Compound & Space group & Case & Method & Remark & Result \\
\hline
TiAl (titanium aluminide) & P4/mmm & free-standing 0.42 nm thick (110) film, indices of the four-atom cell, 3 atomic layers, both faces Al-terminated, 300 K, current along [1-10] & RPBE on rescaled r2SCAN geometries & not checked against measurements & ballistic electrical conductance per unit transverse length 4.20 G₀/nm; conductance per unit cross-section in the ballistic limit 0.764 ×10¹⁵ S/m²; ratio of ballistic conductance per cross-sectional area to that of the bulk 0.907; conductivity ratio σ/σ_bulk assuming equal, constant relaxation times 1.10 \\
intermediate in the aqueous cleavage of the Si-Si bond of Si(SiH3)(OH)F-SiH3 (a cluster model of silicon) by water & - & 3 further explicit waters, in pure water, associative path; at this point: adduct & B3LYP-D4/C-PCM & - & r(Si–Si_leaving) 2.356 Å \\
O2 molecule at an interstitial site in amorphous InGaZnO with an In:Ga:Zn ratio of 10:1:1 & - & for EF at the CB minimum and a reservoir of O2 gas, at the edge of a void where it settles at charge 0 as triplet O2 with a 2.32 Å O–Zn bond, the remaining O having zero metal coordination & r2SCAN meta-GGA & a learned potential made the glass; not checked against measurements, and a related check on crystals missed; without dispersion; one site in one model; in a larger cell the conduction band may take its electrons & energy of formation for charge state -2 0.18 eV \\
Si(111) with a full layer of H, one on each top Si atom & - & etch step (*Si)Si(OH)3 + OH(g) → *Si• + Si(OH)4(g) (OH• breaking the last Si-Si back bond; once the site has reacted with 2 H2O), in-plane supercell area: 1.15 nm2 & HSE06-D3(BJ)//r2SCAN+rVV10 & not checked against measurements; its electronic state is in doubt & energy of the adsorbed product state with respect to the separated reactants -3.87 eV; desorption energy of the gaseous reaction product 0.51 eV \\